r2SCAN+D3(BJ) predicts that trigonal Zr2S3Te (P3m1) has a density ρ of 4.553 g/cm3, a ⟨dNN⟩ of 2.618 Å, a lattice parameter a of 3.741 Å, a c-axis lattice parameter of 12.22 Å and an average Zr-site bond length (6 nearest neighbors) of 2.649 Å.